First-principles data

We ran PBEsol on a Be_Ga center in InGaO3 II (1 in 6) and found that its largest local spin magnetic moment μ_spin is 0.229 μ_B. We ran HSE06+D3(BJ) on ruthenium triiodide (RuI3) in P-31m and found that its largest local spin magnetic moment μ_spin is 0.832 μ_B. When H4FeNBr3 in P63 is calculated with r2SCAN+rVV10, the largest local spin magnetic moment μ_spin is 3.600 μ_B. We ran N12 on CdMn2Br6 in C2/m and found that its largest local spin magnetic moment μ_spin is 4.363 μ_B.